Computed values

According to r2SCAN+rVV10, the reaction O-H* + SiMe2Cl2 → O-SiMe2Cl* + HCl (SiMe2Cl2 = dichlorodimethylsilane) on methylated amorphous SiO2 with 2.8 Si-CH3/nm² and 1.4 OH/nm² (model of SiOCH) (1.45 nm² cell) (remark: not checked against measurements; one patch of a glass that a learned potential made; the slab may have a lower form) has an adsorbed-product state energy with respect to the isolated reactants of -0.73 eV, a ΔE, separated reactants → separated products of -0.42 eV and a reaction energy for desorption of the gaseous product of 0.31 eV.
According to HSE06-D3(BJ)//r2SCAN+rVV10, the reaction O-H* + HfCp2Me2 → O-Hf(C5H5)Me2* + CpH (HfCp2Me2 = bis(cyclopentadienyl)dimethylhafnium) at a full inhibitor layer of bis(dimethylamino)dimethylsilane (bound by SiMe2(NMe2)2 + H* → SiC4H12N* + C2H7N; 1.7 per nm²), less one molecule per cell, on amorphous HfO2 with 6.7 OH per nm² (1.19 nm² cell) (remark: not checked against measurements; one patch of a glass that a learned potential made) has a ΔE, separated reactants → separated products of -0.62 eV.
According to rev-vdW-DF2, the reaction Ru(EtCp)* + H* → Ru* + EtCpH* on Ru(10-15) (EtCpH: 1-ethylcyclopentadiene) (remark: this method puts whole depositions too far uphill) has a reaction energy at infinite separation of the adsorbed species of 0.80 eV.
At the RPBE//rev-vdW-DF2 level, the reaction Zn(N(CH3)2)(C2H5)* → Zn(N(CH3)2)* + C2H5* on Mo(110) (remark: this method puts whole depositions too far uphill) shows a reaction energy at infinite separation of the adsorbed species of -0.24 eV.